{"compound": "InGaZnO4 in the amorphous state", "system": "O atom (of a hydroxyl; neighbours Zn at 2.00 Å (which has 4 O), Zn at 2.15 Å (4 O), In at 2.18 Å (6 O); H at 0.979 Å; 0.98 Å from the defect) at interstitial H (charge +1; as a hydroxyl; nearest metals Zn at 2.5 Å, Zn at 2.5 Å, In at 2.6 Å, Zn at 2.7 Å and Ga at 3.1 Å), 1 eV broadening, energies calibrated against the measured ZnO peak", "method": "r2SCAN with a full core hole", "remark": "such values missed their lab check; a learned potential made the glass; includes a lasting rearrangement of the glass", "onset of the O K-edge absorption (where the cross-section reaches 0.25 Mb) [eV]": 533.77, "centroid of the O K-edge absorption (over 528 to 548 eV) [eV]": 539.38, "peak energy of the O K-edge absorption (1st of 2 peaks) [eV]": 537.0, "peak energy of the O K-edge absorption (2nd of 2 peaks) [eV]": 538.3}